{"formula": "Mg2SnSiO6", "sg": "R3", "xc": "rigid-ion Morse (force field)", "bulk modulus K [GPa]": 163}
{"formula": "ZB GaAs", "case": "+3% (001) biaxial strain", "xc": "GFN1-xTB (tight binding)", "frequency of the lowest Γ-point optical mode (negative values denote imaginary frequencies) [cm-1]": 200.1}